First-principles data

## 2D NbOCl$_2$ (monolayer, NbOI$_2$ prototype), at +4% strain along the metal-oxygen chain axis with the other axis held, relaxed from a polar start
DFT (r2SCAN) results
remark: not checked against measurements
2D stress along the metal-oxygen chain axis (positive if tensile): 2.98 N/m
2D stress along the halogen-bridged axis (positive if tensile): 0.24 N/m